Ag2AuIn (space group I-4m2, No. 119); r2SCAN; ratio of absorption cross-section to particle volume for a small sphere suspended in water at wavelengths of 400 to 700 nm 20 μm²/μm³; ratio of absorption cross-section to particle volume for a small sphere suspended in water at wavelengths of 700 to 1350 nm 2.1 μm²/μm³